| Formula | Space group | System | Method | Strain normal to the (001) plane [%] |
|---|---|---|---|---|
| triclinic KVOBr3Cl | #1 | +1.5% (001) biaxial strain | r2SCAN | -0.734 |
| D022 VPd3 | #139 | -2% (001) biaxial strain | r2SCAN | 2.275 |
| Si3GeSn2 | I-4m2 | +3% biaxial strain in the (001) plane | r2SCAN | -2.396 |
| tetragonal Pd5SnSe2 | #139 | -1.5% (001) biaxial strain | r2SCAN+D3(BJ) | 1.896 |
| BaRh2GeAs | I4mm | +1.5% biaxial strain in the (001) plane | r2SCAN | -1.715 |
| GaAlN2 | P4/nmm | +1.6% biaxial strain in the (001) plane | r2SCAN | -1.381 |
| MgCdSi2P4 | I-4 | -1.2% biaxial strain in the (001) plane | HSE06 | 1.551 |
| tetragonal WMoSn | #139 | -1% (001) biaxial strain | r2SCAN | 0.792 |
| tetragonal AgInS2 | - | -1.5% (001) biaxial strain | r2SCAN | 2.256 |
| Ta8Al | I4/mmm | +0.5% biaxial strain in the (001) plane | r2SCAN | -0.658 |
| tetragonal LaFeGe3 | #107 | -0.75% (001) biaxial strain | r2SCAN | 0.578 |
| BeZn4S5 | I-4m2 | +1.2% biaxial strain in the (001) plane | r2SCAN | -1.336 |